1. Mg3Pd2 in No. 164: r²SCAN softest optical mode frequency at q = 0 (negative if unstable) 112.5 cm-1
2. Cu2ZnGeSe2Te2 in Fmm2: PBEsol softest optical mode frequency at q = 0 (negative if unstable) 52.70 cm-1, κl,avg (300 K) 6.770 W/m-K, directionally averaged lattice thermal conductivity at room temperature without isotope scattering 6.892 W/m-K
3. Cd4Hg2SeTe5 in No. 156: PBEsol softest optical mode frequency at q = 0 (negative if unstable) 14.65 cm-1, κl,avg (300 K) 1.701 W/m-K, directionally averaged lattice thermal conductivity at room temperature without isotope scattering 1.715 W/m-K
4. AlF6Rb2 in No. 164: HSE06 (remark: doubtful: the run may have ended in a false, metastable or unconverged electronic or spin state) softest optical mode frequency at q = 0 (negative if unstable) -242.4 cm-1
5. ScGaN2 in Amm2: r²SCAN softest optical mode frequency at q = 0 (negative if unstable) -47.90 cm-1
6. Al5InP4Sb2 in No. 156: r²SCAN softest optical mode frequency at q = 0 (negative if unstable) 31.55 cm-1
7. MoRu3Si2 in No. 123: LDA softest optical mode frequency at q = 0 (negative if unstable) 90.74 cm-1
8. GaIn4P2Sb3 in No. 160, +0.8% (0001) biaxial strain: PBEsol softest optical mode frequency at q = 0 (negative if unstable) 26.43 cm-1
9. MnCoSi4 in P4/mmm, on the lattice of MnOsSi4: r²SCAN softest optical mode frequency at q = 0 (negative if unstable) 115.5 cm-1
10. GaN: PET-MAD-S 1.6 (machine-learned potential) softest optical mode frequency at q = 0 (negative if unstable) 141.6 cm-1
11. As4Ga2SiZn in No. 121, +2% (100) biaxial strain: HSE06 softest optical mode frequency at q = 0 (negative if unstable) 82.18 cm-1
12. Ge2S8SiSn in No. 81: r²SCAN softest optical mode frequency at q = 0 (negative if unstable) 64.72 cm-1, mean high-frequency relative permittivity 5.189, orientationally averaged refractive index in the long-wavelength limit 2.278, linear birefringence (e-ray index minus o-ray index) 0.067
13. L12 Rh3Ti: BEEF-vdW softest optical mode frequency at q = 0 (negative if unstable) 162.6 cm-1
14. Cu2Si in Fm-3m: WC softest optical mode frequency at q = 0 (negative if unstable) 178.2 cm-1
15. In3Mg3Ni2Ru in No. 189: MACE-MPA-0 (machine-learned potential) softest optical mode frequency at q = 0 (negative if unstable) 54.53 cm-1
16. SrCO3 in Imm2: SevenNet-0 (machine-learned potential) softest optical mode frequency at q = 0 (negative if unstable) 99.69 cm-1
17. Cd3Mg2S3Te2 in No. 160: HSE06 softest optical mode frequency at q = 0 (negative if unstable) 26.63 cm-1
18. ZnZrO3 in R-3: SevenNet-0 (machine-learned potential) softest optical mode frequency at q = 0 (negative if unstable) 110.0 cm-1
19. LiZrCu4 in F-43m, +1.5% shear strain between [110] and [001]: r²SCAN softest optical mode frequency at q = 0 (negative if unstable) 116.2 cm-1
20. Sr2Pb4Te5S in C2/m, on the lattice of Sr2Sn4Te5S: MACE-MPA-0 (machine-learned potential) softest optical mode frequency at q = 0 (negative if unstable) 35.38 cm-1
21. CsLaO8Te2 in No. 164: BEEF-vdW softest optical mode frequency at q = 0 (negative if unstable) -27.77 cm-1
22. Ga5InSb6 in No. 156, -3% (10-10) biaxial strain: PET-OMat-S (machine-learned potential) softest optical mode frequency at q = 0 (negative if unstable) 23.57 cm-1
23. Al3As2InSb2 in No. 8: r²SCAN softest optical mode frequency at q = 0 (negative if unstable) 42.68 cm-1
24. GaHfScZn in No. 119, lattice parameters set to HfTiZnGa values: PBEsol softest optical mode frequency at q = 0 (negative if unstable) 156.4 cm-1